Simulation summary

When half-Heusler TiNiGe (F-43m) is calculated with DFT-PBEsol, the longitudinal speed of sound in a polycrystal is 6.445 km/s, the transverse speed of sound in a polycrystal is 3.662 km/s and the elastic Debye temperature is 496.2 K.